## Fe2Pt3Pd7 [C2/m], lattice fixed to that of Fe2Pt3Ni7
r2SCAN results
vL (polycrystal): 6.516 km s⁻¹
transverse sound velocity vt of the polycrystalline aggregate: 3.003 km s⁻¹
ΘD (elastic): 438.4 K

## Cs2InCrBr6 [Fm-3m]
PET-OMat-S (machine-learned potential) results
remark: not the ground state
vL (polycrystal): 2.507 km s⁻¹
transverse sound velocity vt of the polycrystalline aggregate: 1.366 km s⁻¹
ΘD (elastic): 136.6 K

## Si3Bi4 [P-43m]
PET-OMat-S (machine-learned potential) results
vL (polycrystal): 2.914 km s⁻¹
transverse sound velocity vt of the polycrystalline aggregate: 1.550 km s⁻¹
ΘD (elastic): 161.8 K

## VCoSi [F-43m]
SevenNet-l3i5 (machine-learned potential) results
vL (polycrystal): 6.986 km s⁻¹
transverse sound velocity vt of the polycrystalline aggregate: 2.691 km s⁻¹
ΘD (elastic): 381.9 K

## PuCo2 [Fd-3m]
r2SCAN results
remark: doubtful: the cell is unstable against strain in DFT
vL (polycrystal): 3.615 km s⁻¹
transverse sound velocity vt of the polycrystalline aggregate: 1.550 km s⁻¹
ΘD (elastic): 213.3 K

## CoIn2 [Fm-3m], lattice fixed to that of PdIn2
PET-OMat-S (machine-learned potential) results
vL (polycrystal): 3.173 km s⁻¹
transverse sound velocity vt of the polycrystalline aggregate: 1.764 km s⁻¹
ΘD (elastic): 206.9 K

## cubic antiperovskite Ca3GeO [Pm-3m]
LDA results
vL (polycrystal): 6.456 km s⁻¹
transverse sound velocity vt of the polycrystalline aggregate: 4.031 km s⁻¹
ΘD (elastic): 491.1 K

## Ir7In [Fm-3m]
PET-OMAD-S (machine-learned potential) results
vL (polycrystal): 5.110 km s⁻¹
transverse sound velocity vt of the polycrystalline aggregate: 3.010 km s⁻¹
ΘD (elastic): 406.4 K

## Lu6Al2O [Fm-3m]
MACE-MPA-0 (machine-learned potential) results
vL (polycrystal): 3.680 km s⁻¹
transverse sound velocity vt of the polycrystalline aggregate: 2.066 km s⁻¹
ΘD (elastic): 242.1 K

## TiV4Mo [F-43m]
r2SCAN results
vL (polycrystal): 5.880 km s⁻¹
transverse sound velocity vt of the polycrystalline aggregate: 2.094 km s⁻¹
ΘD (elastic): 291.5 K

## LiNbIrAl [F-43m]
PET-OMAD-S (machine-learned potential) results
vL (polycrystal): 5.350 km s⁻¹
transverse sound velocity vt of the polycrystalline aggregate: 2.879 km s⁻¹
ΘD (elastic): 393.9 K

## ZrAg3S4 [P-43m]
PET-OMat-S (machine-learned potential) results
vL (polycrystal): 3.267 km s⁻¹
transverse sound velocity vt of the polycrystalline aggregate: 2.039 km s⁻¹
ΘD (elastic): 218.2 K